Q: What does LDA give for UAsS (P4/nmm) (remark: doubtful: it includes the strain energy of another functional's geometry)?
A: The formation energy is -1.15 eV/atom.

Task: estimate the r²SCAN result for Ag2PbSe3 (Cmc21).
Answer: formation energy -0.18 eV/atom